First-principles data

Formula	Symmetry	Functional	Wire-grid ER (365 nm) [dB]	Wire grid polariser transmission at 365 nm [%]
PdAg₄	C2/m	Meep, on r2SCAN	15.4	60
InBi	F-43m	Meep, on r2SCAN+rVV10	44.6	62